Simulation summary

formula & space group & case & theory & result \\
\hline
Ta3 Zr5 & P4/mmm & on the lattice of Ta3Nb5 & r²SCAN & avg. NN distance rNN 2.838 Å; average distance from the Zr site to its 8 nearest neighbors 2.877 Å \\
Zr3VN4 & Pmm2 & on the lattice of Zr3TiN4 & r²SCAN & avg. NN distance rNN 2.230 Å; average distance from the V site to its 6 nearest neighbors 2.208 Å \\
KLaTi2O6 & Imm2 & on the lattice of KLaSn2O6 & HSE06 & avg. NN distance rNN 1.998 Å; average distance from the Ti site to its 6 nearest neighbors 2.037 Å \\
Au1 F6 La1 & Fm-3m & - & PBEsol & avg. NN distance rNN 2.131 Å; a-axis lattice constant 8.797 Å; average distance from the La site to its 6 nearest neighbors 2.291 Å \\
Ag1 I6 La1 Na2 & R3 & on the lattice of KNa2LaI6 & r²SCAN & avg. NN distance rNN 3.023 Å; average distance from the Ag site to its 6 nearest neighbors 3.630 Å \\
CsAlSbH & R3m & on the lattice of RbAlSbH & r²SCAN & avg. NN distance rNN 2.209 Å; average distance from the Cs site to its 3 nearest neighbors 2.877 Å \\
Bi2ScO4F & C2/m & on the lattice of Bi2TlO4F & r²SCAN & avg. NN distance rNN 2.284 Å; average distance from the Sc site to its 6 nearest neighbors 2.213 Å \\
Be1 Cd3 S3 Te1 & R3m & on the lattice of BeHg3TeS3 & HSE06 & avg. NN distance rNN 2.348 Å; average distance from the Cd site to its 4 nearest neighbors 2.633 Å \\